Computed values

InGaZnO4 (amorphous, low density, 5.53 g/cm³), O atom (of a hydroxyl; neighbours Zn at 2.05 Å (which has 3 O), In at 2.14 Å (5 O); H at 0.973 Å; 0.97 Å from the defect) at interstitial H (charge -1; as a hydroxyl; nearest metals Zn at 2.6 Å, In at 2.8 Å, Ga at 2.9 Å, Ga at 2.9 Å and In at 3.1 Å) / HSE06 ΔSCF on r2SCAN geometries (remark: a learned potential made the glass; it may ionize in a larger cell; metals trap two of the electrons, and in HSE06 such forms are almost never as stable as charge +1; without the cell's charged background, about 0.2 eV higher per unit of positive charge) / O 1s BE shift vs. mean O BE of the defect-free film: 0.12 eV
amorphous In-Zn-O with In:Zn = 1:1, O atom (neighbours Zn at 1.94 Å (which has 4 O), In at 2.09 Å (5 O), In at 2.24 Å (6 O), Zn at 2.27 Å (4 O); 1.68 Å from the defect) at an O vacancy (charge +2; the missing O was bonded to 1 In and 3 Zn; nearest metals Zn at 1.9 Å, In at 2.1 Å, Zn at 2.2 Å, Zn at 3.1 Å and Zn at 3.2 Å) / LAK ΔSCF on r2SCAN geometries (remark: not checked against measurements; a learned potential made the glass; without the cell's charged background, about 0.2 eV higher per unit of positive charge) / O 1s BE shift vs. mean O BE of the defect-free film: 0.69 eV
amorphous In-Zn oxide (In:Zn = 1:2), O atom (of a hydroxyl; neighbours Zn at 1.98 Å (which has 4 O), Zn at 2.10 Å (5 O), Zn at 2.14 Å (5 O); H at 0.986 Å; 0.99 Å from the defect) at interstitial H (charge -1; as a hydroxyl; nearest metals Zn at 2.3 Å, Zn at 2.6 Å, Zn at 2.6 Å, Zn at 2.6 Å and Zn at 2.7 Å) / r2SCAN ΔSCF (remark: a learned potential made the glass; it may ionize in a larger cell; metals trap two of the electrons, and in HSE06 such forms are almost never as stable as charge +1; without the cell's charged background, about 0.2 eV higher per unit of positive charge) / O 1s BE shift vs. mean O BE of the defect-free film: 1.38 eV
α-quartz silicon(IV) oxide [P3_221, trigonal], N(i), charge -1, atom: O with 1 N at 1.46 Å and 1 Si at 1.83 Å, part of the defect / r2SCAN ΔSCF (remark: such values missed their lab check) / O 1s core-level shift relative to the perfect crystal: -2.17 eV / initial-state O 1s binding-energy shift with respect to the pristine crystal: -1.57 eV / core-hole screening component of the oxygen 1s XPS chemical shift vs. the defect-free crystal: -0.60 eV
amorphous In-Ga-Zn oxide (In:Ga:Zn = 3:1:2), O atom (neighbours Ga at 1.89 Å (which has 4 O), Zn at 2.06 Å (6 O), Ga at 2.12 Å (5 O), In at 2.14 Å (5 O)), defect-free, quenched sample 6 / LAK ΔSCF on r2SCAN geometries (remark: not checked against measurements; a learned potential made the glass) / O 1s BE shift vs. mean O BE of the defect-free film: 0.03 eV
bare (111)-oriented iridium surface, O atom (bonded to Mo, and to Ir of the surface) of intact adsorbed MoOCl4, coverage 0.98 per nm² / RPBE ΔSCF on r2SCAN+rVV10 geometries (remark: not checked against measurements; partly dissociated, with a bond stretched by over 18%; at best metastable, as a reacted form is lower) / O 1s BE shift (after adding the work function of the surface without adsorbates, reference: O attached to Mo in MoOCl4 vapor): -3.39 eV
amorphous indium gallium zinc oxide with an atomic ratio of In:Ga:Zn = 2:2:1, O atom (of a hydroxyl; neighbours Zn at 2.08 Å (which has 4 O), Zn at 2.08 Å (5 O), In at 2.18 Å (5 O); H at 0.988 Å; 0.99 Å from the defect) at interstitial H (charge +1; as a hydroxyl; nearest metals Zn at 2.5 Å, Zn at 2.6 Å, Ga at 2.7 Å, In at 2.7 Å and In at 2.9 Å) / HSE06 ΔSCF on r2SCAN geometries (remark: a learned potential made the glass; without the cell's charged background, about 0.2 eV higher per unit of positive charge) / O 1s BE shift vs. mean O BE of the defect-free film: 1.38 eV
β-gallium sesquioxide [C2/m, monoclinic], (H(i) + V(Ga)) complex, charge -2, on the Ga site with 4 O at 1.84 to 1.87 Å, the Ga site with 4 O at 1.84 to 1.87 Å and the Ga site with 4 O at 1.84 to 1.87 Å, atom: O with 1 H at 0.97 Å and 2 Ga at 1.94 Å, 1.0 Å from the defect / HSE06 ΔSCF on r2SCAN geometries (remark: such values missed their lab check) / O 1s core-level shift relative to the same site in the perfect crystal: 0.64 eV / O 1s core-level shift with respect to the site-averaged pristine bulk value: 0.41 eV